DFT results

H-covered Si(001)-2×1, reaction SiCl2(g) + H* → SiHCl2* (insertion in a surface bond) at a surface Si atom, 2.36 nm² cell
functional: transition-state theory on HSE06-D3(BJ)//r2SCAN+rVV10
remark: not checked against measurements
log k (base 10, s⁻¹) referenced to the adsorbed state, T = 800 °C: 9.0
log k (base 10, s⁻¹) referenced to the adsorbed state, T = 1000 °C: 9.5

second transition state in the aqueous cleavage of the Si-H bond of Si(OSiH3)(SiH3)2-H (a cluster model of silicon's native oxide) by HF, 3 further explicit waters, etchant at 1 mol/L, associative path; at this point: Si-H breaks and H transfer
functional: B3LYP-D4/C-PCM
interatomic distance r(Si-H) for the bond to the departing group: 1.815 angstrom
abs(ν_imag): 635 cm-1

isolated neutral Ag–Hg atom pair, lowest electronic state found, classical scattering by the repulsive part of the potential, Hg striking Ag at rest, by laboratory energy
functional: scalar-relativistic r2SCAN
remark: not checked against measurements
nuclear stopping cross-section Sn(E) at E = 286 eV: 749 eV Å²
nuclear stopping cross-section Sn(E) at E = 858 eV: 1460 eV Å²
nuclear stopping cross-section Sn(E) at E = 2860 eV: 2790 eV Å²
nuclear stopping cross-section Sn(E) at E = 8579 eV: 4720 eV Å²

the gas-phase reaction SiMe3(O2CH) → SiHMe3 + CO2
functional: transition-state theory on PBE0-D3(BJ)
remark: not checked against measurements
log10 of the HPL rate constant k∞ in s⁻¹ at 200 °C: -11.5
log10 of the HPL rate constant k∞ in s⁻¹ at 300 °C: -7.2
log10 of the HPL rate constant k∞ in s⁻¹ at 400 °C: -4.2

amorphous In-Ga-Zn oxide (In:Ga:Zn = 5:1:3), O atom (neighbours Zn at 1.98 Å (which has 4 O), In at 2.18 Å (5 O), In at 2.23 Å (6 O), In at 2.29 Å (5 O); 2.73 Å from the defect) at an O vacancy holding one H (charge 0; as H on metal; the missing O was bonded to 2 In, 1 Ga and 1 Zn; nearest metals In at 2.0 Å, In at 2.0 Å, In at 2.6 Å, In at 3.3 Å and Ga at 3.5 Å)
functional: LAK on r2SCAN geometries
remark: not checked against measurements; a learned potential made the glass; the structure isn't a minimum in HSE06; it may ionize in a larger cell; this form is never the stable one in HSE06
oxygen-17 isotropic hyperfine coupling (HFC): -102 MHz
principal value of A(¹⁷O) with the smallest magnitude: -93.0 MHz
intermediate-magnitude principal value of the ¹⁷O hyperfine tensor: -93.0 MHz
largest-magnitude principal component of the oxygen-17 hyperfine interaction: -122 MHz

reaction MoHCp(CO)3* + O* → MoH(CO)3* + cyclo[CH(O)CHCHCHCH]* on Mo(110)
functional: RPBE//rev-vdW-DF2
remark: only an estimate, as no saddle converged
activation barrier from reactants adsorbed at infinite separation: 3.66 eV

reaction Ti(N(CH3)2)2(C2H5)Cl* + H* → Ti(N(CH3)2)2Cl* + C2H6* on Al-terminated γ-TiAl(110)
functional: harmonic transition-state theory on r2SCAN+rVV10//rev-vdW-DF2
remark: the same calculation in rev-vdW-DF2 missed its lab check on barriers; the slab's lower magnetic state isn't used
log10 of the forward rate coefficient in s⁻¹ per surface site at 200 °C, for unit coverages of the reactants: 0.9
log10 of the forward rate coefficient in s⁻¹ per surface site at 300 °C, for unit coverages of the reactants: 3.2
log10 of the forward rate coefficient in s⁻¹ per surface site at 400 °C, for unit coverages of the reactants: 4.8
log10 of the reverse rate constant in s⁻¹ at 300 °C, per site at unit coverages: -1.5

amorphous WO3 slab with a surface OH density of 4.1 per nm², modeling the native oxide on tungsten, reaction O-H* + Hf(NMe2)4 → O-Hf(NMe2)3* + HNMe2 (Hf(NMe2)4 = tetrakis(dimethylamido)hafnium) at a full inhibitor layer of (dimethylamino)trimethylsilane (bound by SiMe3(NMe2) + H* → SiC3H9* + C2H7N; 2.7 per nm²), 1.46 nm² cell
functional: HSE06-D3(BJ)//r2SCAN+rVV10
remark: not checked against measurements; a surface atom is drawn up, over an unknown barrier; from a constrained structure, not a true saddle; one patch of a glass that a learned potential made; the true top may be higher
transition-state level, with the zero of energy at the separated reactants: 2.13 eV
activation barrier from the adsorbed state: 2.89 eV
ΔETS = ETS(with inhibitor) − ETS(without inhibitor), best site on each surface: 3.38 eV